The reaction O-[C5H13O2Si]* + HfCl4 → O-HfCl3* + [C5H13O2Si]Cl* at a full inhibitor layer of trimethoxy(propyl)silane (bound by Si(nPr)(OMe)3 + H* → SiC5H13O2* + CH4O; 2.0 per nm²), less one molecule per cell, on amorphous TiO2 with 4.1×10¹⁴ OH/cm² (1.46 nm² cell) was studied in ωB97M-V//r2SCAN+rVV10 (remark: not checked against measurements; one patch of a glass that a learned potential made), where its saddle-point energy relative to the isolated reactants equals -0.45 eV and its surface reaction barrier starting from the adsorbed state equals 1.55 eV.
Within rev-vdW-DF2//r2SCAN+rVV10, the reaction Ru(EtCp)2 → C14H17Ru* + H* (by C-H scission; Ru(EtCp)2 = bis(ethylcyclopentadienyl)ruthenium) at a full inhibitor layer of diethyl sulfide (bound by Et2S → C4H9S* + ½ H2; 2.7 per nm²) on bare Cu(111) slab (1.48 nm² cell) (remark: not checked against measurements; an unconfirmed saddle; the inhibitors move aside, over an unknown barrier) is found to have a saddle-point energy relative to the isolated reactants of 1.25 eV, a surface reaction barrier starting from the adsorbed state of 1.84 eV and an ETS(inhibited) − ETS(uninhibited), each at its best site of 0.91 eV.
The reaction [C5H9O2]* + HfCp(NMe2)3 → NMe2* + [C5H9O2]Hf(C5H5)(NMe2)2 (HfCp(NMe2)3 = (cyclopentadienyl)tris(dimethylamido)hafnium) at a full inhibitor layer of pivalic acid (bound by tBuCOOH + NH2* → C5H9O2* + NH3; 3.4 per nm²) on a-Si3N4 slab terminated by NH2 (4.3 nm⁻²) and NH (4.3 nm⁻²) (1.16 nm² cell) was studied in ωB97M-V//r2SCAN+rVV10 (remark: not checked against measurements; from a constrained structure, not a true saddle; its edge-sharing tetrahedra may be unusually reactive; one patch of a glass that a learned potential made; other bonds change too; the slab has a lower form), where its saddle-point energy relative to the isolated reactants equals 5.68 eV and its surface reaction barrier starting from the adsorbed state equals 6.55 eV.
The reaction Si-[C3H9Si]* + Hf(NMe2)4 → Si-Hf(NMe2)3* + [C3H9Si]NMe2* (Hf(NMe2)4 = tetrakis(dimethylamido)hafnium) at a full inhibitor layer of (dimethylamino)trimethylsilane (bound by SiMe3(NMe2) → SiC3H9* + C2H6N*; 1.3 per nm²) on clean TiSi2(001) with the C54 structure (1.57 nm² cell) was studied in r2SCAN+rVV10 (remark: not checked against measurements; other bonds change too; the slab has a lower form), where its saddle-point energy relative to the isolated reactants equals 1.18 eV, its surface reaction barrier starting from the adsorbed state equals 1.90 eV and its reaction energy to the adsorbed products, relative to the separated reactants equals -0.63 eV.
The reaction O-[C3H9Si]* + Hf(NMe2)4 → O-Hf(NMe2)3* + [C3H9Si]NMe2 (Hf(NMe2)4 = tetrakis(dimethylamido)hafnium) at a full inhibitor layer of methoxytrimethylsilane (bound by SiMe3(OMe) + H* → SiC3H9* + CH4O; 2.5 per nm²) on amorphous HfO2 with 6.7 OH per nm² (1.19 nm² cell) was studied in HSE06-D3(BJ)//r2SCAN+rVV10 (remark: not checked against measurements; an unconfirmed saddle; one patch of a glass that a learned potential made; other bonds change too), where its saddle-point energy relative to the isolated reactants equals 0.89 eV and its surface reaction barrier starting from the adsorbed state equals 1.91 eV.
The reaction Hf(NEtMe)4 → C12H31HfN4* + H* (by C-H scission; Hf(NEtMe)4 = tetrakis(ethylmethylamido)hafnium) at a full inhibitor layer of aniline (bound by aniline → C6H6N* + ½ H2; 2.0 per nm²) on bare W(110) slab (1.48 nm² cell) was studied in rev-vdW-DF2//r2SCAN+rVV10 (remark: not checked against measurements; an unconfirmed saddle), where its saddle-point energy relative to the isolated reactants equals -0.44 eV, its surface reaction barrier starting from the adsorbed state equals 0.54 eV and its ETS(inhibited) − ETS(uninhibited), each at its best site equals 2.38 eV.
The reaction O-H* + Hf(OtBu)4 → O-Hf(OtBu)3* + tBuOH (Hf(OtBu)4 = tetrakis(tert-butoxo)hafnium) at a full inhibitor layer of (dimethylamino)trimethylsilane (bound by SiMe3(NMe2) + H* → SiC3H9* + C2H7N; 2.8 per nm²), less one molecule per cell, on amorphous SiO2 with 4.1 OH per nm² (1.45 nm² cell) was studied in rev-vdW-DF2//r2SCAN+rVV10 (remark: not checked against measurements; one patch of a glass that a learned potential made; the slab has a lower form), where its saddle-point energy relative to the isolated reactants equals -0.01 eV, its surface reaction barrier starting from the adsorbed state equals 0.80 eV, its reaction energy to the adsorbed products, relative to the separated reactants equals -0.65 eV and its overall reaction energy, separated reactants to separated products equals -0.20 eV.
Within rev-vdW-DF2//r2SCAN+rVV10, the reaction C4H9S* + NH3 → BuSH + NH2* at a full inhibitor layer of butanethiol (bound by BuSH → C4H9S* + ½ H2; 5.7 per nm²) on bare Ru(0001) slab (1.57 nm² cell) (remark: r2SCAN+rVV10 missed its lab check on layers' densities and losses; a higher saddle may lie on the way) is found to have a saddle-point energy relative to the isolated reactants of 1.32 eV.
Within PBE0-D3(BJ) on r2SCAN+rVV10 geometries, the reaction Si-Si + H2O → Si-OH + H-Si of one molecule with one Si-Si bond in amorphous Si:H at 10 at.% H concentration (cell composition H12Si108) (at one 2.34 Å bond picked as typical, with the attacked Si bonded to 4 Si, and the leaving Si to 4 Si at angles of 106°, 106° and 109° to the bond) (remark: barely checked against measurements; a learned potential made the glass; other bonds change too; some cells of the glass have a lower form; probably about 0.2 eV too low, to judge by coupled cluster on molecules; the highest of 2 saddles; a higher saddle may lie on the way) is found to have a transition-state energy relative to the gas-phase molecule and pristine glass of 2.05 eV.
Within r2SCAN on r2SCAN+rVV10 geometries, the reaction B-O + HCl → B-Cl + H-O of one molecule with one B-O bond in amorphous Si28B6P4O75 (BPSG, 3 B : 2 P : 14 Si) (mean over 3 typical bonds) (remark: barely checked against measurements; the glass is a bond-switching model; probably about 0.2 eV too low, to judge by coupled cluster on molecules; at some sites the attacked bond doesn't fully break) is found to have a transition-state energy relative to the gas-phase molecule and pristine glass of 1.62 eV and an activation energy relative to the molecule's lowest-energy state next to the bond of 1.51 eV.
Within rev-vdW-DF2//r2SCAN+rVV10, the reaction O-H* + HfCp2Me2 → O-Hf(C5H5)2Me* + CH4 (HfCp2Me2 = bis(cyclopentadienyl)dimethylhafnium) on hydroxylated m-ZrO2(-111) with 4.5 bridging OH/nm² (1.33 nm² cell) (remark: r2SCAN+rVV10 missed its lab check on barriers) is found to have a saddle-point energy relative to the isolated reactants of -0.45 eV.
Within r2SCAN+rVV10, the reaction Mo(C6H6)2 → C12H11Mo* + H* (by C-H scission, on the surface's metal atoms) at a full inhibitor layer of acetylacetone (enol) (bound by Hacac → C5H7O2* + ½ H2; 3.4 per nm²) on bare TiN(100) (1.78 nm² cell) (remark: not checked against measurements; a structure isn't fully relaxed; from a constrained structure, not a true saddle) is found to have a saddle-point energy relative to the isolated reactants of 4.74 eV and an ETS(inhibited) − ETS(uninhibited), each at its best site of 4.42 eV.
The reaction O-H* + MoCl5 → O-MoCl4* + HCl at a full inhibitor layer of aniline (bound by aniline + OH* → C6H6N* + H2O; 3.9 per nm²), less one molecule per cell, on amorphous Ta2O5 with 4.7×10¹⁴ OH/cm² (1.27 nm² cell) was studied in rev-vdW-DF2//r2SCAN+rVV10 (remark: not checked against measurements; one patch of a glass that a learned potential made; the slab has a lower form), where its saddle-point energy relative to the isolated reactants equals 0.08 eV, its ETS(inhibited) − ETS(uninhibited), each at its best site equals 2.02 eV, its reaction energy to the adsorbed products, relative to the separated reactants equals -0.34 eV and its overall reaction energy, separated reactants to separated products equals -0.14 eV.
Within r2SCAN+rVV10, the reaction [C5H14NSi]* + GaMe3 → Me* + [C5H14NSi]GaMe2* (GaMe3 = trimethylgallium) at a full inhibitor layer of (dimethylamino)trimethylsilane (bound by SiMe3(NMe2) → SiC5H14N* + ½ H2; 2.0 per nm²) on bare Mo(110) slab (1.54 nm² cell) (remark: not checked against measurements; from a constrained structure, not a true saddle) is found to have a saddle-point energy relative to the isolated reactants of 0.33 eV and a surface reaction barrier starting from the adsorbed state of 0.78 eV.
Within rev-vdW-DF2//r2SCAN+rVV10, the reaction [C2H2N3]H* + MoCl5 → [C2H2N3]MoCl4* + HCl at a full inhibitor layer of 1,2,4-triazole (bound by triazole + OH* → C2H2N3* + H2O; 2.7 per nm²), less one molecule per cell, on amorphous Al2O3 with 7.2 OH per nm² (1.11 nm² cell) (remark: not checked against measurements; an unconfirmed saddle; one patch of a glass that a learned potential made; the slab has a lower form) is found to have a saddle-point energy relative to the isolated reactants of 1.41 eV and a surface reaction barrier starting from the adsorbed state of 2.98 eV.
The reaction O-H* + SiMe3(NMe2) → O-SiMe3* + HNMe2 (SiMe3(NMe2) = (dimethylamino)trimethylsilane) on hydroxylated wurtzite ZnO(0001), with 5.6 bridging OH per nm² (1.08 nm² cell) was studied in HSE06-D3(BJ)//r2SCAN+rVV10 (remark: r2SCAN+rVV10 missed its lab check on barriers; a lower path may exist; the polar slab has an unscreened field), where its saddle-point energy relative to the isolated reactants equals 0.01 eV.
Within rev-vdW-DF2//r2SCAN+rVV10, the reaction MoO2Cl2 → MoOCl2* + O* at a full inhibitor layer of butanethiol (bound by BuSH → C4H9S* + ½ H2; 6.1 per nm²) on bare Co(0001) (1.47 nm² cell) (remark: not checked against measurements; the inhibitors move aside, over an unknown barrier; the top may be a constrained point on the way into the layer) is found to have a saddle-point energy relative to the isolated reactants of 2.32 eV and an ETS(inhibited) − ETS(uninhibited), each at its best site of 3.79 eV.
The reaction Si-C + HF → Si-F + H-C of one molecule with one Si-C bond in hydrogenated amorphous silicon carbonitride (SiCN:H) with 39% H (modelled as Si36N22C28H54) (mean over 3 typical bonds) was studied in rev-vdW-DF2 on r2SCAN+rVV10 geometries (remark: barely checked against measurements; the glass is a bond-switching model; probably about 0.2 eV too low, to judge by coupled cluster on molecules), where its transition-state energy relative to the gas-phase molecule and pristine glass equals 1.66 eV and its activation energy relative to the molecule's lowest-energy state next to the bond equals 2.12 eV.
The reaction [C4H9O3P]H* + Ru(EtCp)2 → [C4H9O3P]Ru(EtCp)* + EtCpH (Ru(EtCp)2 = bis(ethylcyclopentadienyl)ruthenium) at a full inhibitor layer of butylphosphonic acid (bound by BuPO3H2 + OH* → PC4H10O3* + H2O; 1.4 per nm²), less one molecule per cell, on amorphous WO3 with 4.1 OH per nm² (a model of tungsten's native oxide) (1.46 nm² cell) was studied in r2SCAN+rVV10 (remark: not checked against measurements; one patch of a glass that a learned potential made), where its saddle-point energy relative to the isolated reactants equals 1.02 eV, its surface reaction barrier starting from the adsorbed state equals 2.39 eV, its reaction energy to the adsorbed products, relative to the separated reactants equals -0.16 eV and its overall reaction energy, separated reactants to separated products equals 1.90 eV.
Within PBE0-D3(BJ) on r2SCAN+rVV10 geometries, the reaction Si-O + H2O → Si-OH + H-O of one molecule with one Si-O bond in amorphous ZrSiO4 (at one 1.64 Å bond picked as typical, with the attacked Si bonded to 4 O, and the leaving O to 1 Si and 2 Zr at angles of 113° and 132° to the bond) (remark: barely checked against measurements; a learned potential made the glass; other bonds change too; probably about 0.2 eV too low, to judge by coupled cluster on molecules; the search is unsure in glasses with a metal; the highest of 3 saddles; the H passes by way of another atom; a higher saddle may lie on the way) is found to have a transition-state energy relative to the gas-phase molecule and pristine glass of 1.15 eV.
Within r2SCAN+rVV10, the reaction Si-O + H2O → Si-OH + H-O of one molecule with one Si-O bond in amorphous SiO2 (OH/Si = 1/6, modeled as Si36O75H6) (at one 1.62 Å bond picked as typical, with the attacked Si bonded to 4 O, and the leaving O to 2 Si at an angle of 142° to the bond) (remark: barely checked against measurements; the glass is a bond-switching model; probably about 0.2 eV too low, to judge by coupled cluster on molecules) is found to have a transition-state energy relative to the gas-phase molecule and pristine glass of 1.14 eV and an activation energy relative to the molecule's lowest-energy state next to the bond of 1.88 eV.